Simulation summary

cubic CrIr3(311) surface [No. 221], 6.8 Å film / r2SCAN+rVV10 (remark: doubtful: it includes the strain energy of another functional's geometry) / γ_surf: 3.6 J/m^2